With r²SCAN, we obtain for WGe2 [I4/mmm, #139] a density of states within about 0.4 eV of the Fermi level of 0.228 states/eV per atom.
With AM05, we obtain for BaSrZrTaO6 [F-43m] a density of states within about 0.4 eV of the Fermi level of 0.188 states/eV per atom.
Calculations on a neutral Po vacancy in La4PoTe3 [Pm-3m, #221] (32-atom simulation cell) with HSE06 yield a density of states within about 0.4 eV of the Fermi level of 0.598 states/eV per atom.
Calculations on Sc3As2Te [P6_3/mmc, #194] with HSE12 yield a density of states within about 0.4 eV of the Fermi level of 0.228 states/eV per atom.
With HSE06+D3(BJ), we obtain for neutral antisite Te on the S sublattice (site 4 of 5) in Zr2Hf2S5Te3 [P1, #1] (24-atom simulation cell) a density of states within about 0.4 eV of the Fermi level of 0.094 states/eV per atom.
Calculations on Ga4Cu2NiSr [R-3m, #166] with PBEsol yield a density of states within about 0.4 eV of the Fermi level of 0.367 states/eV per atom.
Calculations on Pb substituting for V in VPd3 [Pm-3m] (25% Pb) with r2SCAN-L (remark: not the ground state) yield a density of states within about 0.4 eV of the Fermi level of 0.823 states/eV per atom, a spin polarisation near the Fermi level of 59.61 %, a net spin moment of the cell of 3.999 μB and a largest spin moment on one atom of 1.430 μB.
Calculations on a neutral Ca-on-Zn antisite in Ca2Rh3Zn [R-3m] (24-atom cell) with HLE17 yield a density of states within about 0.4 eV of the Fermi level of 0.589 states/eV per atom.
With HISS, we obtain for a substitutional As atom in alpha-Ti [P6_3/mmc, #194] (1/36 substitution) a density of states within about 0.4 eV of the Fermi level of 0.622 states/eV per atom.
Calculations on PtCaSi [P2_13, #198] with r2SCAN+SOC yield a density of states within about 0.4 eV of the Fermi level of 0.246 states/eV per atom.
Calculations on LaYRh4Si4 [P4/mmm] with HSE06 yield a density of states within about 0.4 eV of the Fermi level of 0.321 states/eV per atom.
Calculations on a neutral O vacancy (next to 2 Ga and 1 Sb) in MnGa2SbO8 [Cmmm] (24-atom cell) with PBEsol yield a density of states within about 0.4 eV of the Fermi level of 0.047 states/eV per atom, a spin polarisation near the Fermi level of 19.81 %, a net spin moment of the cell of 6 μB and a largest spin moment on one atom of 2.480 μB.
Calculations on NiSbTe [P2_13, #198] with PBEsol yield a density of states within about 0.4 eV of the Fermi level of 0.485 states/eV per atom.
With PBEsol, we obtain for NiAg3Al [Cm] a density of states within about 0.4 eV of the Fermi level of 0.692 states/eV per atom.
Calculations on a neutral Y vacancy (next to 4 Se and 2 Te) in Y2TeSe [P4mm] (32-atom cell) with r²SCAN yield a density of states within about 0.4 eV of the Fermi level of 0.475 states/eV per atom.
With HSE12s, we obtain for La on the Nb site in Nb3S4 [P6_3/m, #176] (doped with 16.7% lanthanum) a density of states within about 0.4 eV of the Fermi level of 0.270 states/eV per atom.
Calculations on Co on the Fe site (next to 8 Fe) in IrFe3 [Fm-3m, #225] (1/24 substitution) with r2SCAN+rVV10 yield a density of states within about 0.4 eV of the Fermi level of 0.397 states/eV per atom, a spin polarisation near the Fermi level of -24.50 %, a net spin moment of the cell of 76.01 μB and a largest spin moment on one atom of 3.110 μB.
With r2SCAN+SOC, we obtain for neutral antisite Sr on the Ca sublattice in Ga4CaSr [F-43m, #216] (48-atom simulation cell) (remark: doubtful) a density of states within about 0.4 eV of the Fermi level of 0.498 states/eV per atom.
With vdW-DF2, we obtain for a neutral Fe vacancy (7-fold site) in Fe9Mo2Sc [R-3m, #166] (36-atom simulation cell) a density of states within about 0.4 eV of the Fermi level of 1.321 states/eV per atom, a spin polarisation near the Fermi level of -0.07 %, a net spin moment of the cell of 23.25 μB and a largest spin moment on one atom of 1.633 μB.
Calculations on Au2Sr2Ge3 [Cmcm, #63] with LDA yield a density of states within about 0.4 eV of the Fermi level of 0.332 states/eV per atom.
With MS1, we obtain for Al2Ta3Zr3C4 [P3m1, #156] a density of states within about 0.4 eV of the Fermi level of 0.308 states/eV per atom.
With LDA, we obtain for Bi on the Te site (3-fold site) in VCr4Te8 [P-3m1, #164] (1/16 substitution) a density of states within about 0.4 eV of the Fermi level of 0.711 states/eV per atom, a spin polarisation near the Fermi level of 55.26 % and a largest spin moment on one atom of 3.112 μB.
Calculations on a neutral Ir vacancy in IrTi3 [Immm, #71] (36-atom simulation cell) with r2SCAN+SOC yield a density of states within about 0.4 eV of the Fermi level of 0.993 states/eV per atom.
Calculations on Pb on the In site in InAuCa [Pnma, #62] (doped with 12.5% lead) with HSE06 yield a density of states within about 0.4 eV of the Fermi level of 0.373 states/eV per atom.